When the mean line of the regular Ga atoms inside the GaAs in a stack of AlAs coherently grown on (001)-oriented GaAs is calculated with PBEsol on HSE06 geometries (remark: one small model of the interface), the standard deviation over atoms of the initial-state Ga 2p shift is 0.00 eV.